{"compound": "Na₂PbSe₄Si", "space_group": "I-42m, No. 121", "method": "GGA-PBEsol", "remark": "doubtful", "me* [m₀]": 0.54}
{"compound": "Ta₂Ti₂W₃", "space_group": "R-3m, No. 166", "system": "in the Ta₂W₃Mo₂ lattice", "method": "r²SCAN", "elastic tensor component C33 [GPa]": 307.8, "elastic tensor component C44 [GPa]": 61.88, "Poisson's ratio from the Hill-averaged bulk and shear moduli": 0.363, "longitudinal sound velocity vl (polycrystalline) [km/s]": 4.629, "aggregate shear-wave velocity VS [km/s]": 2.144, "Debye temperature from elastic constants [K]": 283.5}
{"compound": "BaLaMn₂S₅", "space_group": "P4/mmm, No. 123", "method": "vdW-DF-cx", "magnetic moment per atom [μ_B/atom]": 0.93}
{"compound": "Ge₂Pt₂U", "space_group": "I4/mmm, No. 139", "method": "AM05", "DOS within ~0.4 eV of EF [states/eV per atom]": 1.652, "maximum site-projected spin moment [μ_B]": 2.168}